With transition-state theory on optB88-vdW//r2SCAN+rVV10, we obtain for tricarbonyl(trimethylenemethane)ruthenium adsorbed on a full inhibitor layer of butanethiol (bound by BuSH → C4H9S* + H*; 0.8 per nm²) on pristine amorphous HfO₂ (1.19 nm² cell) (remark: not checked against measurements; one patch of a glass that a learned potential made; with estimated vibrations) an Arrhenius activation energy for molecular desorption (250 °C) of 1.18 eV, a log10 of the molecular desorption rate constant in s⁻¹ at 150 °C of 3.0, a log10 of the molecular desorption rate constant in s⁻¹ at 250 °C of 5.7 and a log10 of the molecular desorption rate constant in s⁻¹ at 350 °C of 7.5. Calculations on the reaction [C8H17S]* + HfCp(NMe2)3 → NMe2* + [C8H17S]Hf(C5H5)(NMe2)2 (HfCp(NMe2)3 = (cyclopentadienyl)tris(dimethylamido)hafnium) at a full inhibitor layer of 1-octanethiol (bound by OctSH → C8H17S* + ½ H2; 6.1 per nm²), less one molecule per cell, on bare W(110) surface (1.48 nm² cell) with rev-vdW-DF2//r2SCAN+rVV10 (remark: not checked against measurements; an inhibitor lifts off the surface, over an unknown barrier; from a constrained structure, not a true saddle) yield a transition-state energy relative to the separated reactants of 6.34 eV and an activation barrier relative to the adsorbed state of 6.87 eV. With RPBE//r2SCAN+rVV10, we obtain for the reaction C3H7O* + H2 → iPrOH + H* at a full inhibitor layer of isopropanol (bound by iPrOH → C3H7O* + ½ H2; 5.0 per nm²) on bare TiN(100) (1.78 nm² cell) (remark: r2SCAN+rVV10 missed its lab check on layers' densities and losses; the reference surface relaxed to a lower form) a transition-state energy relative to the separated reactants of 0.76 eV, a highest barrier measured from an on-path minimum of 0.38 eV, a reaction energy from the separated reactants to the adsorbed products of 0.71 eV, a reaction energy between isolated reactants and isolated products of -0.31 eV and a reaction energy for desorption of the gaseous product of -1.02 eV. With transition-state theory on optB88-vdW//r2SCAN+rVV10, we obtain for the reaction Ru(EtCp)2 → Ru(EtCp)* + EtCp* (Ru(EtCp)2 = bis(ethylcyclopentadienyl)ruthenium) at a full inhibitor layer of (dimethylamino)dimethyl(octyl)silane (bound by SiMe2(nOct)(NMe2) → SiC12H28N* + ½ H2; 1.3 per nm²) on bare Cu(111) surface (1.48 nm² cell, gas at 10 Pa) (remark: not checked against measurements; a surface atom is drawn up, over an unknown barrier; from a constrained structure, not a true saddle; with estimated vibrations) a log10 k_fwd (k_fwd in s⁻¹, adsorbed reactant) at 250 °C of -17.8. With transition-state theory on r2SCAN+rVV10, we obtain for the reaction Ru(tmm)(CO)3 → C7H5O3Ru* + H* (by C-H scission; Ru(tmm)(CO)3 = tricarbonyl(trimethylenemethane)ruthenium) at a full inhibitor layer of (dimethylamino)dimethyl(octyl)silane (bound by SiMe2(nOct)(NMe2) → SiC12H28N* + ½ H2; 1.9 per nm²) on bare Ru(0001) surface (1.57 nm² cell, gas at 10 Pa) (remark: not checked against measurements; an unconfirmed saddle; assumes that the H is carried off; no path to this product was searched; with estimated vibrations) a lg(r_net / s⁻¹) per site, competing pathways excluded, T = 150 °C of 0.9, a lg(r_net / s⁻¹) per site, competing pathways excluded, T = 250 °C of 0.5 and a lg(r_net / s⁻¹) per site, competing pathways excluded, T = 350 °C of 0.2. With transition-state theory on r2SCAN+rVV10, we obtain for the reaction C10H23OSi* + H* → C10H24OSi at a full inhibitor layer of (dimethylamino)dimethyl(octyl)silane (bound by SiMe2(nOct)(NMe2) + H* → SiC10H23* + C2H7N; 2.8 per nm²) on OH-terminated amorphous SiO₂ (4.1 OH nm⁻²) (1.45 nm² cell) (remark: this method missed its lab check on layers' densities and losses; a higher saddle may lie on the way; an unconfirmed saddle; one patch of a glass that a learned potential made; the slab has a lower form; with estimated vibrations) an Arrhenius activation energy of the forward reaction at 250 °C of 1.82 eV, a common logarithm of the preexponential factor (in s⁻¹) of the forward rate constant at 250 °C of 13.5, a log10 k_fwd (k_fwd in s⁻¹) at 250 °C of -4.1 and a base-10 logarithm of the reverse rate coefficient in s⁻¹ at 250 °C of 12.6.